| Compound | Symmetry | Functional | Result | observed |
|---|---|---|---|---|
| orthorhombic ThBrF3 | Pnma | r2SCAN+rVV10 | density 7.18 g/cc; energy relative to competing phases -28 meV atom⁻¹; cohesive energy 5.96 eV per atom | - |
| tetragonal NaLaBe4N4 | P4/nbm | DFT (r2SCAN) | density 3.80 g/cc; cohesive energy 5.10 eV per atom | - |
| orthorhombic LaPtGe2 | Immm | DFT (r2SCAN) | density 9.53 g/cc; energy relative to competing phases 20 meV atom⁻¹; cohesive energy 5.33 eV per atom; D(E_F) 0.31 per eV per atom | - |
| Cs2Cu2ZrTe4 | C222 | DFT (r2SCAN) | density 5.37 g/cc; energy relative to competing phases -13 meV atom⁻¹; cohesive energy 3.58 eV per atom | - |
| L12 Ni3Ge | - | DFT (PBE) | density 9.02 g/cc; energy relative to competing phases -44 meV atom⁻¹; cohesive energy 4.78 eV per atom; D(E_F) 0.53 per eV per atom | - |
| tetragonal dimolybdenum boride | I4/mcm | r2SCAN+rVV10 | density 9.29 g/cc; energy relative to competing phases 23 meV atom⁻¹; cohesive energy 6.44 eV per atom; D(E_F) 0.66 per eV per atom | density 9.3 g/cm³ |
| α-LiNH2 | I-4 | r2SCAN+rVV10 | density 1.24 g/cc; energy relative to competing phases -83 meV atom⁻¹; cohesive energy 3.36 eV per atom | density 1.18 g/cm³ (298 K) |
| layered perovskite RbLaNb2O7 | Imma | DFT (r2SCAN) | density 5.16 g/cc; energy relative to competing phases 11 meV atom⁻¹; cohesive energy 6.50 eV per atom | - |
| cubic CoNiP | F-43m | DFT (r2SCAN) | density 7.18 g/cc; energy relative to competing phases -16 meV atom⁻¹; cohesive energy 4.76 eV per atom; D(E_F) 0.41 per eV per atom | - |
| calcite-type InBO3 | R-3c | r2SCAN+rVV10 | density 5.54 g/cc; energy relative to competing phases -93 meV atom⁻¹; cohesive energy 5.84 eV per atom | - |
| monoclinic Na4V2O7 | C2 | DFT (r2SCAN) | density 2.59 g/cc; energy relative to competing phases 45 meV atom⁻¹; cohesive energy 4.94 eV per atom | - |
| cubic Ra2DyNbO6 | Fm-3m | DFT (r2SCAN) | density 8.56 g/cc; energy relative to competing phases -76 meV atom⁻¹ | - |